Within LDA, strontium silver bromide (SrAgBr6) (P-1) is found to have a volume of 29.5 Å³ per atom.